Calculated properties

Task: estimate the r2SCAN+U result for BaCoF6 (space group No. 166).
Answer: decomposition energy per F2 released 1.40 eV per molecule and first-stage gravimetric F2 release capacity 6.1 %